First-principles data

LaMn2SiN (space group Cmcm, #63), uniaxial strain ∥ [100]: -0.75% by DFT-PBEsol → net magnetization 0.00 μB per atom
DyRuNi (space group Imma, #74), -3.6% (100) biaxial strain by BEEF-vdW → net magnetization 1.60 μB per atom
MnPdS2 (space group R-3m, #166) by hybrid DFT (HSE06) → net magnetization 0.75 μB per atom
TiCo4Ge3 (space group I4/mmm, #139), at a pressure of 9 GPa by DFT-PBEsol → net magnetization 0.29 μB per atom
Cs2Li2RhO4 (space group Immm, #71), +3% (001) biaxial strain by DFT-PBEsol → net magnetization 0.11 μB per atom
MgV2O5 (space group Cmcm, #63), uniaxial strain ∥ [001]: -2.4% by hybrid DFT (HSE06) → net magnetization 0.25 μB per atom
Fe2Cu4Al5In3 (space group C2, #5) by v2-sregTM → net magnetization 0.19 μB per atom
FeCo5Cd2 (space group I4/mmm, #139) by DFT (LDA) → net magnetization 1.16 μB per atom
CrPSiO (space group Pmc21, #26), ferromagnetic alignment by hybrid DFT (HSE06) → net magnetization 1.19 μB per atom
ScCr2Ge2 (space group I4/mmm, #139) by DFT (LDA) → net magnetization 0.00 μB per atom
NiOF3 (space group C2/m, #12), uniaxial strain ∥ [010]: -1.6% by hybrid DFT (HSE06) → net magnetization 0.40 μB per atom
BaNiC2O6 (space group R-3m) by PBEsol+SOC (remark: not the ground state) → net magnetization 0.20 μB per atom
VFeCoNi (space group Pmmm, #47), keeping the VFeCoAg lattice by DFT-PBEsol (remark: doubtful) → net magnetization 0.46 μB per atom
Ru3Ge (space group Fm-3m) by hybrid DFT (HSE06) → net magnetization 0.98 μB per atom
PbFe2ZrO6 (space group R32) by DFT-PBEsol → net magnetization 0.59 μB per atom
Pd2PtNi3 (space group R-3m, #166) by DFT-PBEsol → net magnetization 0.53 μB per atom
HfTa2TiO8 (space group P2/m, #10), at a pressure of 7.5 GPa by r2SCAN+rVV10 → net magnetization 0.16 μB per atom
layered perovskite Rb2NiF4, uud state by AM05 → net magnetization 0.10 μB per atom
Mn2PtAl3 (space group Pmmm, #47), up-down-up-down spin configuration by HISS (remark: doubtful: it relaxed to a cell whose proportions differ from the given one's by over 8%) → net magnetization 0.00 μB per atom
MgVF6 (space group C2/m, #12), -2% (100) biaxial strain by DFT (r2SCAN) → net magnetization 0.12 μB per atom
Mo2Re2S3Te5 (space group P3m1, #156) by vdW-DF-cx → net magnetization 0.02 μB per atom
Mo2FeB2 (space group P4/mbm, #127) by mBEEF → net magnetization 0.44 μB per atom
AuAgCo6In4 (space group P3m1, #156) by DFT-PBEsol → net magnetization 0.60 μB per atom
Pt3Ni (space group P63/mmc, #194), at a pressure of 8 GPa by DFT-PBEsol → net magnetization 0.25 μB per atom
Cs2CuMnI5Cl (space group Fmm2, #42), 120° spin spiral by DFT (LDA) → net magnetization 0.00 μB per atom
TaW6Co (space group P4/mmm, #123) by DFT-PBEsol → net magnetization 0.20 μB per atom
Ni9ZnBi2 (space group P4/mmm, #123) by r2SCAN+SOC → net magnetization 0.08 μB per atom
TiCo2Ni (space group I-4m2, #119) by DFT (r2SCAN) (remark: doubtful) → net magnetization 0.59 μB per atom
EuFCl (space group P4/nmm, #129), uniaxial strain ∥ [001]: -1% by TASK → net magnetization 2.33 μB per atom
HfTa2VO8 (space group C222), at 9 GPa by hybrid DFT (HSE06) → net magnetization 0.24 μB per atom
CrGaAl2 (space group I4/mmm, #139) by PBEsol+SOC → net magnetization 0.00 μB per atom
V3Se2Te4 (space group P-6m2) by DFT (r2SCAN) → net magnetization 0.34 μB per atom